DFT results

| formula | symmetry | system | theory | remark | result |
|---|---|---|---|---|---|
| diamond-cubic Ge | Fd-3m | Ag_{Ge}, spin-polarized, total moment 0 μB at charge state +1 and 1 μB at charge state 0 | HSE06 | the spin is unsure | offset ΔQ of the potential energy curve minima for charge states +1 and 0 2.03 amu^½ Å; ΔR_max between charge states +1 and 0 0.07 Å |
| bixbyite In2O3 | Ia-3 | Bi_{In}, 6-fold O-coordinated In site, mean distance 2.19 Å, total magnetic moment 1 μB for q = +1 and 0 μB for q = 0 | r²SCAN | - | offset ΔQ of the potential energy curve minima for charge states +1 and 0 1.31 amu^½ Å; ΔR_max between charge states +1 and 0 0.09 Å |
| monoclinic Ga2O3 | - | Va_{O}, O sublattice position coordinated by 3 Ga atoms, mean separation 1.91 Å, total spin magnetization 1 μB (charge state +1), 0 μB (charge state 0), metastable state of the 0 defect | DD-r2SCAN | one charge is never the lowest (negative U) | offset ΔQ of the potential energy curve minima for charge states +1 and 0 3.94 amu^½ Å; ΔR_max between charge states +1 and 0 0.32 Å |
| alpha-Al2O3 | - | Ru_{i}, spin-polarized, total moment 0 μB at charge state +2 and 1 μB at charge state +1 | HSE06 | - | offset ΔQ of the potential energy curve minima for charge states +2 and +1 1.62 amu^½ Å; ΔR_max between charge states +2 and +1 0.20 Å |